First-principles data

According to PBEsol+DMFT, a (100) film of CoZnSn (about 10 Å thick (on the ordered crystal's own axes), with Mn for the outermost Co) has a largest long-lived d-shell local moment in the paramagnetic state of 3.190 μ_B and a largest equal-time local magnetic moment of any d shell of 3.380 μ_B.